{"compound": "the gas-phase ion-pair formation e⁻ + Ir(CO)(PF3) → Ir(CO)⁺ + PF3⁻ + e⁻", "method": "PBE0-D3(BJ)//ωB97X-D3(BJ)", "remark": "not checked against measurements", "thermochemical threshold energy at 0 K [eV]": 10.69}
{"compound": "4H-silicon carbide", "system": "P-H pair (P_C–H_i), 4H polytype, charge +1, spin 1/2, on the hexagonal site of C, about Cs symmetry, nucleus: Si with 3 C at 1.85 Å and 1 P at 2.15 Å, 2.48 Å from the atom with the most spin, mean of 2 alike", "method": "PBEsol on HSE06 geometries", "remark": "this charge is never the stable one", "net spin on the atom (in its Voronoi cell) [electrons]": 0.015}
{"compound": "clean MgO(100) slab", "system": "surface O atom (bonded to 5 Mg, and to C of the adsorbate; 0.3 Å above the adsorbate-free surface's top heavy atom) beside intact adsorbed HCOOH, surface concentration Γ = 0.71 nm⁻²", "method": "HSE06 ΔSCF on r2SCAN+rVV10 geometries", "remark": "at best metastable, as a reacted form is lower", "core-level O 1s binding energy (from the vacuum level of the adsorbate-free surface, calibrated to one measured line) [eV]": 535.61, "core-level O 1s binding-energy shift (relative to the substrate's own line) [eV]": 1.91}
{"compound": "magnesium- and hafnium-codoped wurtzite AlN, with 16.7% and 16.7% of cation sites occupied, respectively", "system": "(0001) film, ε_xx = ε_yy = -2%, single SQS cell (Al32Mg8Hf8N48)", "method": "PBEsol", "remark": "not checked against measurements", "static permittivity perpendicular to c (at fixed strain)": 9.33, "static permittivity along c (at fixed strain)": 11.69}
{"compound": "rutile SnO2", "space_group": "P42/mnm", "system": "Al on Sn's site, charge 0, spin 1/2, about C2v symmetry, nucleus: O with 1 Al at 1.95 Å and 2 Sn at 2.06 to 2.07 Å, 2.74 Å from the atom with the most spin, mean of 4 alike", "method": "r2SCAN on HSE06 geometries", "remark": "in a test radical the isotropic part was over 25% off the all-electron value", "isotropic ¹⁷O hyperfine coupling a [MHz]": -6.47, "axial ¹⁷O hyperfine coupling b (A∥ = a + 2b) [MHz]": -8.94}
{"compound": "zinc blende AlN doped with 16.7% B on the cation sites", "system": "zero stress, one Al40B8N48 special quasirandom structure (SQS)", "method": "PBEsol", "remark": "not checked against measurements", "lattice constant a [Å]": 4.254}
{"compound": "product complex (PC) for the ligand exchange NbCl5(g) + AlH3(g) → NbHCl4(g) + AlH2Cl(g)", "system": "spin-zero state", "method": "ωB97X-D3(BJ)", "Cl-Al Mayer bond order (additional bond between the two reactants)": 0.72, "total Hirshfeld charge on the first reactant's atoms [e]": -0.03}
{"compound": "one H2O molecule incorporated in a-InGaZnO4 (intact or as two OH groups)", "system": "at a site beside a void where it rests at charge 0 as two hydroxyls, with O bonded to Zn at 2.03 Å, Zn at 2.20 Å, In at 2.29 Å, and O bonded to In at 2.18 Å, In at 2.19 Å, Fermi level at the conduction band minimum, against water vapour", "method": "r²SCAN", "remark": "a learned potential made the glass; not checked against measurements, and a related check on crystals missed; without dispersion; one site in one model", "formation energy (charge 0) [eV]": -1.47}